Crystal & Space group & Theory & Result \\
\hline
C$_{10}$H$_{16}$N$_2$O$_8$Pd & P1 & r2SCAN+rVV10 & formation energy from the elements -0.58 eV atom⁻¹ \\
Cl$_2$H$_6$MnN$_2$ & C2/m & HSE & calculated band gap E$_g$ 4.76 eV \\
Au$_6$MgPd$_5$ & Cmmm & r²SCAN & volume per atom 16.2 Å³ per atom \\
Au$_4$CuIn$_2$Sr & R$\bar{3}$m & r²SCAN & calculated band gap E$_g$ 0.00 eV \\
CdS & P6$_3$mc & r2SCAN+rVV10 & C$_{11}$ 86.1 GPa; C$_{12}$ 55.7 GPa; C$_{13}$ 47.1 GPa; C$_{33}$ 95.3 GPa; C$_{44}$ 13.8 GPa \\
Y4In2O & I4/mmm & r²SCAN & size of the O NMR quadrupolar coupling C$_Q$ 2.52 MHz; highest nuclear quadrupole resonance frequency of oxygen 0.756 MHz \\
Cl$_6$KYZn & P$\bar{3}$1c & r2SCAN+rVV10 & volume per atom 28.0 Å³ per atom \\
AlZn$_2$Zr$_3$ & P4/mmm & r²SCAN & width of the hyperbolic region 0.00 eV; average interband ε₂ between 800 and 2500 nm 35 \\